We ran DFT-LDA on TiPt2In [Fm-3m] and found that its volume is 16 Å³ per atom.